1. Sc4Al3Cu in Im-3m: r²SCAN (remark: doubtful: the cell and its end members may not have kept one structure) ScCu–ScAl mixing energy (Pm3̄m endmembers as reference) 15.04 meV atom⁻¹